Calculated properties

Formula  Functional  Remark  Sc–Br distance in the product (broken bond) [Å]  Sc–Br Mayer bond order in the product (broken bond)  Length of the newly formed Sc–Si bond in the product [Å]  Mayer bond order of the product's new scandium–silicon bond  Length of the newly formed Si–Br bond in the product [Å]  Mayer bond order of the product's new silicon–bromine bond
the gas-phase insertion ScBr3 + SiH2 → Sc(SiH2Br)Br2  ωB97X-D3(BJ)  the bond is only partly broken in the product  2.60  0.58  2.62  0.74  2.41  0.73